Q: What does HSE06 on r2SCAN geometries give for an O atom (bonded to 2 In and 2 Zn; 3.88 Å from the defect) at an O vacancy holding two H (charge +2; as one H on metal and a hydroxyl; the missing O was bonded to 1 Ga and 3 Zn; nearest metals Zn at 1.8 Å, Zn at 1.9 Å, Zn at 2.7 Å, Ga at 3.1 Å and In at 3.4 Å) in amorphous-phase InGaZnO4 (remark: such values missed their lab check; a learned potential made the glass)?
A: The quadrupole coupling C_Q of ¹⁷O is -1.81 MHz.